Simulation summary

When CrPt2Ni (I-4m2) is calculated with r2SCAN, the calculated bandgap energy is 0.00 eV.

We ran HSE06 on UPd2Si2 (I4/mmm) and found that its formation energy per atom is -0.94 eV/atom.

We ran PBEsol on Ta3Ir4Al (P4/mmm) and found that its average DOS within approximately ±0.2 eV of the Fermi level is 0.593 states/eV per atom.

We ran PET-OMat-S (machine-learned potential) on NiIn5 (I4/mcm) (+0.75% (001) biaxial strain) and found that its mean atomic volume is 23.2 Å³ per atom.